First-principles data

Sn2Ca [P-3m1] (+3% strain applied along the [11-20] axis) was studied in HSE, where its volume equals 30.7 Å³ per atom.

Cu3Ru [P-6m2] was studied in GGA-PBEsol, where its volume equals 12.1 Å³ per atom.

Within r²SCAN, ZrV5C6 [P4/mmm] is found to have an energy of formation of -0.54 eV per atom.

Cs2P2S5O [Imm2] was studied in r²SCAN+D3(BJ) (remark: doubtful: it includes the strain energy of another functional's geometry), where its energy of mixing from CsPS3 and CsPO3 in the Immm structure equals -1.186 meV/atom.

Within HSE, NaLiZrF6 [P312] (remark: doubtful: it includes the strain energy of another functional's geometry) is found to have an energy of mixing from Na2ZrF6 and Li2ZrF6 in the P-31m structure of 14.33 meV/atom.

Within MACE-MPA-0 (machine-learned potential), NaKPH [P3m1] is found to have a lowest optical phonon at the zone centre (negative if imaginary) of 79.12 cm⁻¹.

ordered Mg0.4Zn0.6Te [R3m] was studied in r²SCAN, where its density equals 4.792 g/cm³, its mean distance to the nearest neighbour equals 2.685 Å, its lattice constant a equals 4.407 Å, its lattice constant c equals 54.56 Å and its mean distance from the Te site to its 4 nearest neighbours equals 2.710 Å.

ordered Sn0.5Ge1.5C [P3m1] (pressure: 5 GPa) was studied in HSE, where its volume equals 16.2 Å³ per atom.

In2Ge2ScGaSe6 [C2] was studied in r²SCAN, where its mean distance from the Se site to its 6 nearest neighbours equals 2.901 Å.

Tl2AgIrCl6 [P-3m1] was studied in GGA-PBEsol, where its lowest optical phonon at the zone centre (negative if imaginary) equals 26.35 cm⁻¹, its mean electronic relative permittivity equals 4.254 and its long-wavelength refractive index (mean over directions) equals 2.063.

Within HSE, MoHf2Ta2P5 [P-6m2] (remark: doubtful: it includes the strain energy of another functional's geometry) is found to have an energy of formation of -1.03 eV per atom.

Within DFT-LDA, rock-salt BaTe [Fm-3m] (+1.5% biaxial strain in the (001) plane) is found to have an energy relative to the unstrained cell of 5.566 meV/atom and a mean in-plane stress, positive in tension of 1.423 GPa.

Within r²SCAN+rVV10, Sn2HfS6 [P-3m1] is found to have a calculated band gap of 1.49 eV.

ordered EuCo2As0.5P1.5 [Amm2] was studied in r²SCAN (remark: doubtful: it relaxed to a cell whose proportions differ from the given one's by over 8%), where its density of states within about 0.2 eV of the Fermi level equals 0.692 states/eV per atom, its spin polarisation near the Fermi level equals 39.36 %, its shear modulus (Hill average) equals 36.76 GPa, its Young's modulus (Hill average) equals 93.02 GPa, its largest spin moment on one atom equals 6.796 μB and its Poisson's ratio (Hill average) equals 0.265.

Within r²SCAN+D3(BJ), SnZrTe4 [P3m1] is found to have an energy of formation of -0.59 eV per atom.

Cd6TeS5 [P1] was studied in GGA-PBEsol, where its mean distance from S to its 4 nearest neighbours equals 2.561 Å.

Cd2Hg2ZnSe5 [R3m] was studied in r²SCAN, where its density equals 6.475 g/cm³, its mean distance to the nearest neighbour equals 2.599 Å, its lattice constant a equals 4.280 Å, its lattice constant c equals 52.69 Å and its mean distance from the Se site to its 4 nearest neighbours equals 2.627 Å.

Within AM05, SnCd3S3Se [R3m] (remark: doubtful: it includes the strain energy of another functional's geometry) is found to have an energy of formation of -0.44 eV per atom.

Hf2Ti2CN3 [P4mm] was studied in HSE (remark: without LO-TO splitting), where its top optical phonon equals 682 cm⁻¹.

Within r²SCAN, Cs2SrZn2S4 [C2/m] is found to have a calculated band gap of 2.86 eV.

Within PET-OMat-S (machine-learned potential), YInSc2N4 [Cm] is found to have a lowest optical phonon at the zone centre (negative if imaginary) of 118.1 cm⁻¹.

Within WC, Mn3B4 [Immm] is found to have a net moment of 0.75 μB per atom.

Within vdW-DF3-opt1, Mg3BN3 [P4/mmm] (remark: doubtful: the gap is so narrow that the bands may be inverted) is found to have a hole mass (harmonic mean over directions) of 0.781 m_e.

Within optB88-vdW, CuSrBaLiO4 [Pmmm] is found to have an energy of formation of -2.25 eV per atom.